Computed values

With HSE06-D3(BJ)//r2SCAN+rVV10 with a ωB97M-V cluster correction, we obtain for the etch step (*O)3Si(OSi(CH3)3) + HF(g) + NH3(g) → (*O)2SiF(OSi(CH3)3) + *OH + NH3(g) (HF breaking the Si-O back bond, with NH3 as the proton's relay) on TMS-functionalized amorphous SiO2 with 2.1 O-TMS groups/nm² and 2.1 OH groups/nm² (at the Si that starts bonded to O at 1.59, O at 1.61, O at 1.65 and O at 1.65 Å, whose 1.61 Å bond breaks, 1.45 nm² cell) (remark: r2SCAN+rVV10 missed its lab check on barriers; one patch of a glass that a learned potential made; one site of one small amorphous model) an activation energy from the adsorbed state of 0.86 eV, a transition state energy ETS referenced to the free reactants of -0.45 eV and a reverse barrier height measured from the adsorbed product state of 0.24 eV.